[r2SCAN] As2Ga4In3Sb5 (P1): lattice constant a = 4.367 Å, lattice constant b = 9.773 Å, lattice constant c = 10.71 Å
[r2SCAN] SnSi4Ge5 (R3m), Al substituting for Si (site 1 of 4), 1 in 16: lattice constant a = 3.993 Å, lattice constant c = 49.45 Å, mean distance from the doped site to its 4 nearest neighbours = 2.447 Å, change in volume per atom = 0.305 %